DFT results

r²SCAN+U run on monoclinic Lu2NiMnO6 [P21/c] finished: bulk over shear modulus = 2.11, longitudinal sound speed = 6.10 km/s, transverse sound speed = 3.29 km/s, mean sound speed = 3.67 km/s, Debye temperature = 499 K, minimum lattice thermal conductivity = 1.5 W/(m K)
DFT (r2SCAN) run on tetragonal YPd5Al2 [I4/mmm] finished: field gradient Vzz (Y) = -2.07 ×10²¹ V/m², field gradient's asymmetry (Y) = 0.00, field gradient Vzz (Al) = -0.64 ×10²¹ V/m², field gradient's asymmetry (Al) = 0.00, quadrupole coupling size (Al) = 2.26 MHz, highest NQR line (Al) = 0.677 MHz